Computed values

Task: estimate the PBE result for Ti2PtNiSi4 in Pm.
Answer: lattice parameter along the a axis 5.413 angstrom, b 3.662 angstrom, lattice parameter c 6.003 angstrom and ∠(a, c) of the conventional cell 90.59 deg

Task: estimate the vdW-DF-cx result for Sc3AlIn2N6 in C2/m.
Answer: average electron effective mass 0.48 mₑ

Task: estimate the LDA result for a (110) slab of lithium iodide (ca. 10 Å thick, outermost lithium exchanged for copper).
Answer: electron affinity χ 4.5 eV

Task: estimate the LDA result for a 2D sheet of monoclinic TiSnS4 in P2/m, monoclinic (2-layer slab) (remark: doubtful).
Answer: average DOS within approximately ±0.2 eV of the Fermi level 0.178 states/eV per atom

Q: What does PBEsol give for Mn substituting for Ni (next to 1 Bi, 2 In, 6 Ni and 2 Sb) in Ni6In2BiSb in Pmm2 (8.33% Mn)?
A: The lattice parameter along the a axis is 4.201 angstrom, the b is 5.132 angstrom, the lattice parameter c is 7.324 angstrom, the ⟨d⟩ from the doped site to its 11 NNs is 2.618 angstrom and the volume change per atom is 1.367 %.

Task: estimate the r²SCAN result for the (010) surface of TiNbGe4 in Amm2 (3.7 Å film) (remark: doubtful: it includes the strain energy of another functional's geometry).
Answer: surface energy per unit area 1.6 J m⁻²

Task: estimate the PBE result for a (100)-oriented tetragonal ordered Hf0.5Ti0.5O2 surface in I-4m2, tetragonal (7.8 Å thin film) (remark: doubtful: it includes the strain energy of another functional's geometry).
Answer: surface energy per unit area 0.6 J m⁻²

Q: What does r²SCAN+D4 give for a 2D sheet of orthorhombic cuprous sulfate in Fddd, orthorhombic (1 layer thick)?
A: The cleavage energy Ecl is 0.6 J m⁻².